| compound | case | method | remark | result |
|---|---|---|---|---|
| reaction Ru(C6H6)(chd)* → Ru(chd)* + C6H6* on Al-terminated RuAl(100) | chd: 1,3-cyclohexadiene | rev-vdW-DF2 | this method puts whole depositions too far uphill | energy change of the surface reaction, each species adsorbed on its own -2.46 eV |
| the gas-phase dissociative ionization e⁻ + ZnMePh → ZnPh⁺ + CH3 + 2 e⁻ | - | B2GP-PLYP-D3(BJ)//ωB97X-D3(BJ) | not checked against measurements | 0 K thermochemical threshold energy 10.13 eV |